First-principles data

crystal & symmetry & case & theory & remark & result \\
\hline
cubic NbIrCu4 & No. 216 & - & optB86b-vdW & - & density of states within about 0.4 eV of the Fermi level 0.348 states/eV per atom \\
Ti2Ru & P4/mmm & Au substituting for Ru, 1 in 8 & r2SCAN & - & density of states within about 0.4 eV of the Fermi level 0.834 states/eV per atom \\
trigonal PtSbSe & No. 156 & Ge replacing Sb, 1 in 9 & r2SCAN & - & density of states within about 0.4 eV of the Fermi level 0.407 states/eV per atom \\
triclinic PtTa2Te6 & No. 2 & - & TM & - & density of states within about 0.4 eV of the Fermi level 0.507 states/eV per atom \\
trigonal Hf5Si3 & No. 162 & - & LDA & - & density of states within about 0.4 eV of the Fermi level 0.495 states/eV per atom \\
tetragonal Y2TeSe & No. 99 & Br replacing Te, 1 in 8 & HSE06 & - & density of states within about 0.4 eV of the Fermi level 0.400 states/eV per atom \\
monoclinic HfZr4TiN6 & No. 6 & - & PBEsol & - & density of states within about 0.4 eV of the Fermi level 0.341 states/eV per atom \\
tetragonal Ti4Ru2NiAl9 & No. 99 & Mn replacing Ti (site 4 of 4), 1 in 8 & r2SCAN & doubtful: the cells may be in different spin or electronic states, so their differences needn't come from the stated change & density of states within about 0.4 eV of the Fermi level 0.584 states/eV per atom; spin polarisation near the Fermi level 2.52 %; net spin moment of the cell 6.129 μB \\
CsCu4S3 & P4/mmm & neutral Cs vacancy, 32-atom cell & PBEsol & - & density of states within about 0.4 eV of the Fermi level 0.547 states/eV per atom \\
orthorhombic Hf3InN & No. 63 & - & PBEsol & - & density of states within about 0.4 eV of the Fermi level 0.499 states/eV per atom \\
trigonal Au3In5Sn & No. 156 & - & r2SCAN & - & density of states within about 0.4 eV of the Fermi level 0.326 states/eV per atom \\
B1 ScN & - & - & r2SCAN & - & density of states within about 0.4 eV of the Fermi level 0.016 states/eV per atom \\
trigonal ScHf3Zn8 & No. 156 & neutral Zn-on-Hf antisite defect (next to 3 Hf, 1 Sc and 12 Zn), 36-atom cell & r2SCAN & - & density of states within about 0.4 eV of the Fermi level 0.715 states/eV per atom \\
orthorhombic RuNi3Al4 & No. 65 & Cu replacing Ru, 1 in 4 & r2SCAN & - & density of states within about 0.4 eV of the Fermi level 0.427 states/eV per atom \\
hexagonal TaVSi & No. 189 & neutral vanadium-on-Si antisite defect (6-fold site), 27-atom cell & r2SCAN & - & density of states within about 0.4 eV of the Fermi level 0.521 states/eV per atom; spin polarisation near the Fermi level -4.89 %; net spin moment of the cell 8.339 μB; largest spin moment on one atom 1.138 μB \\
triclinic Ta2WMoSe8 & No. 1 & Sb replacing Se (site 7 of 8), 1 in 16 & r²SCAN+rVV10 & doubtful: the cells may differ in a second way, such as a distortion that only some of them made, so their differences needn't come from the stated change & density of states within about 0.4 eV of the Fermi level 0.447 states/eV per atom \\
Ag3Cu2 & P4/mmm & Zn substituting for Ag (next to 12 Ag), 1 in 24 & PBEsol & - & density of states within about 0.4 eV of the Fermi level 0.280 states/eV per atom \\
monoclinic Au2Ag3In2 & No. 12 & Pd replacing Ag (next to 5 Ag, 4 Au and 3 In), 1 in 12 & LDA & - & density of states within about 0.4 eV of the Fermi level 0.273 states/eV per atom \\
rhombohedral MgAg4Al2 & No. 166 & In replacing Mg, 1 in 4 & PBEsol & - & density of states within about 0.4 eV of the Fermi level 0.298 states/eV per atom \\
ScRhPtSn & I-4m2 & Ag substituting for Rh, 1 in 8 & PBEsol & - & density of states within about 0.4 eV of the Fermi level 0.511 states/eV per atom \\
ZrTi3Sb2P2 & P3m1 & neutral Ti-on-Sb antisite (next to 6 Ti), 32-atom cell & optB88-vdW & - & density of states within about 0.4 eV of the Fermi level 0.623 states/eV per atom \\
orthorhombic BaCo2Ga3 & No. 63 & neutral vacancy on the Ga sublattice (7-fold site), 24-atom cell & r2SCAN & - & density of states within about 0.4 eV of the Fermi level 0.572 states/eV per atom; spin polarisation near the Fermi level -21.80 %; net spin moment of the cell 9.566 μB; largest spin moment on one atom 1.624 μB \\
Nb4W3C3N4 & P3m1 & - & vdW-DF3-opt2 & - & density of states within about 0.4 eV of the Fermi level 0.196 states/eV per atom \\
orthorhombic Ti2Fe4AlGa & No. 51 & Hf replacing Ti (14-fold site), 12.5% Hf & r²SCAN+rVV10 & doubtful & density of states within about 0.4 eV of the Fermi level 0.749 states/eV per atom; spin polarisation near the Fermi level -31.64 %; net spin moment of the cell 22.64 μB; largest spin moment on one atom 2.307 μB \\